First-principles data

crystal & space group & case & functional & remark & result \\
\hline
InSbS & C2/m & - & a photodiode's simulation (drift-diffusion, with HSE06's gap and carriers and r2SCAN+rVV10's spectrum) & for evenly absorbed light, since the calculation absorbs none & photodiode bandwidth 4.45 GHz; saturation current density 612.5 A/cm² \\
orthorhombic KAgCd & #44 & - & isotropic Eliashberg theory in r2SCAN & - & superconducting temperature by isotropic Eliashberg theory 0.0 K \\
hexagonal HfCrB4 & #191 & (11-24) slab & DFT (r2SCAN) & - & work function 4.36 eV \\
tetragonal AgCuMgSiTe4 & #82 & - & AMSET without the carriers' screening of phonons (r2SCAN's bands fitted to HSE06's, with spin-orbit coupling) & - & share of polar phonons in the pure crystal's scattering of holes at 600 K 94 %; ratio of the best axis's peak power factor with holes at 600 K by AMSET to the worst axis's at that doping 1.1; peak power factor with holes at 600 K by AMSET along the best axis 21.5 μW/(cm K²); conductivity with 10¹⁹ holes per cm³ at 600 K by AMSET 75 S/cm; mobility with 10¹⁹ holes per cm³ at 600 K by AMSET 47 cm²/(V s) \\